First-principles data

Task: estimate the ωB97M-V/SMD//B3LYP-D4 with no outer waters result for the aqueous [Al(C₃H₇NO₂)(OH)(H₂O)₄]²⁺ ion (octahedral, singlet, ligand bound by 1 carboxyl O, protonated at amine N; ligand, in any protonation state: β-alaninate).
Answer: Wiberg bond order from Al to the ligand's carboxyl O 0.43, Wiberg bond order from Al to hydroxide 0.54, lowest Wiberg bond order from Al to water 0.33 and highest Wiberg bond order from Al to water 0.35

Q: What does ωB97M-V/SMD//B3LYP-D4 with no outer waters give for aqueous [Al(C2H3O2)2(H2O)4]⁺ (octahedral, singlet, ligand bound by 2 carboxyl O; ligand, in any protonation state: acetate)?
A: The Wiberg bond order from Al to the ligand's carboxyl O is 0.45, the lowest Wiberg bond order from Al to water is 0.34 and the highest Wiberg bond order from Al to water is 0.36.